DFT results

Sr₄HfTiO₈ (strontium hafnium titanium oxide) [Cmmm]; SevenNet-0 (machine-learned potential); highest zone-centre vibration of the computed cell 797.4 cm⁻¹; energy of mixing from Sr2TiO4 and Sr2HfO4 in the I4/mmm structure 3.727 meV/atom
BaSrCaAg₃O₆ [Cm]; SevenNet-l3i5 (machine-learned potential); highest zone-centre vibration of the computed cell 515.2 cm⁻¹
Sr₃Zr₂PbO₉ (strontium zirconium lead oxide) [P-3m1]; MACE-MPA-0 (machine-learned potential); highest zone-centre vibration of the computed cell 780.8 cm⁻¹
Cu₃NiTe₂Se₂ [Cmm2]; HSEsol; highest zone-centre vibration of the computed cell 248.9 cm⁻¹
intermetallic Zr₂Nb₉ [C2/m]; MACE-MPA-0 (machine-learned potential); highest zone-centre vibration of the computed cell 186.2 cm⁻¹
AgAu3Cu2Ga4 [Amm2]; PET-OMat-S (machine-learned potential); highest zone-centre vibration of the computed cell 216.4 cm⁻¹; energy of mixing from Ag2CuGa2 and Au2CuGa2 in the I4mm structure -2.951 meV/atom
KRb5Br6 [Cm]; r²SCAN+D4; highest zone-centre vibration of the computed cell 118.7 cm⁻¹; energy of mixing from RbBr and KBr in the R3m structure 0.656 meV/atom
Ag₃Hg₂In₃Te₂Se₆ [P1]; PET-MAD-S 1.6 (machine-learned potential); highest zone-centre vibration of the computed cell 204.9 cm⁻¹; energy of mixing from Ag3Hg2In3Te8 and Ag3Hg2In3Se8 in the P-4 structure 5.641 meV/atom
Ba₂HfZrF₁₂ (barium hafnium zirconium fluoride) [C222]; PET-MAD-S 1.6 (machine-learned potential); highest zone-centre vibration of the computed cell 562.5 cm⁻¹; energy of mixing from BaZrF6 and BaHfF6 in the Cmme structure -0.036 meV/atom
KAg₃ZrSe₃S [R3m]; MACE-MPA-0+D3(BJ) (machine-learned potential); highest zone-centre vibration of the computed cell 390.3 cm⁻¹; energy of mixing from KAg3ZrSe4 and KAg3ZrS4 in the P-43m structure -15.46 meV/atom
intermetallic La₄Zn₈InGa₃ [Fmm2]; SevenNet-0 (machine-learned potential); highest zone-centre vibration of the computed cell 200.0 cm⁻¹; energy of mixing from LaZn2In and LaZn2Ga in the Pmma structure 4.195 meV/atom
NbTe₄ (niobium telluride) [P4/mcc]; DFT (PBEsol); highest zone-centre vibration of the computed cell 227.1 cm⁻¹
Pb2Mg2As2O8ClF [C2]; SevenNet-l3i5 (machine-learned potential); highest zone-centre vibration of the computed cell 775.6 cm⁻¹
Sn₄TeSe₃ [Pm-3m]; SevenNet-l3i5 (machine-learned potential); highest zone-centre vibration of the computed cell 93.37 cm⁻¹
LaGd₂Al₃F₁₈ (lanthanum gadolinium aluminum fluoride) [Immm]; r2SCAN meta-GGA; highest zone-centre vibration of the computed cell 670.5 cm⁻¹; largest spin moment on one atom 6.913 μB; energy of mixing from LaAlF6 and GdAlF6 in the Fm-3m structure 3.111 meV/atom
Rb₃TlTa₂S₂Br₁₀ [Pmm2]; PET-MAD-S 1.6 (machine-learned potential); highest zone-centre vibration of the computed cell 483.6 cm⁻¹